Simulation summary

At the PET-OMat-S (machine-learned potential) level, the (10-10) surface of TaMoN2 (P-3m1) (7.5 Å film) shows a surface formation energy of 1.94 J/m². At the MACE-MPA-0 (machine-learned potential) level, an arsenic-for-silicon substitution (AsSi) (site 2 of 2) in Ge3Si (P3m1, trigonal) (1 in 8) shows a substitution energy of -0.09 eV. At the LDA level, a 2D form of PbO (P4/nmm, tetragonal) (1 layer) shows an electron affinity χ of 2.33 eV. At the PET-OMat-S+D3(BJ) (machine-learned potential) level, chalcopyrite ZnSiAs2 shows a ΔE_f of -0.14 eV atom⁻¹. Experimentally, it has a formation enthalpy of -92.9 kJ/mol, or -0.241 eV/atom. At the PBE0 level, Al6AsP3Sb2 (C2, monoclinic) (remark: doubtful: it includes the strain energy of another functional's geometry) shows an Al3As2Sb–Al3P2Sb mixing energy (I-4m2 endmembers as reference) of 1.513 meV/atom. According to PBE+D3(BJ), PdTa2S3Se3 (Cm, monoclinic) has an average layer-to-layer distance of 5.879 Å. At the LDA level, a neutral vacancy on the oxygen sublattice (VO) (3-fold site) in K3NbO8 (I-42m, tetragonal) (24-atom cell, from the pure elements) (remark: doubtful: it includes the strain energy of another functional's geometry) shows a defect formation enthalpy ΔH_f of 0.45 eV. According to GGA-PBE, a neutral B-on-Ni antisite in Ni2B (I4/mcm) (24-atom cell, B-rich) (remark: doubtful: it includes the strain energy of another functional's geometry) has a defect formation enthalpy ΔH_f of 1.00 eV. At the GGA-PBE level, a nitrogen-for-phosphorus substitution (NP) in Zr2Ge2PCl (P4mm, tetragonal) (1 in 4) shows a substitution energy of 1.64 eV. At the rev-vdW-DF2 level, an arsenic-for-germanium substitution (AsGe) (site 1 of 3) in BaGe5 (Imma, orthorhombic) (5% As) shows a density of electronic states g(E) within roughly 0.4 eV on either side of the Fermi level of 0.311 states/eV per atom. According to r²SCAN, the (0 1 0) surface plane of In3PAs2 (Imm2, orthorhombic) (19.0 Å film) has an electron affinity χ of 4.11 eV. According to LDA, a 2D form of In4Ga4Se3STe4 (remark: doubtful) has an electron affinity χ of 4.21 eV.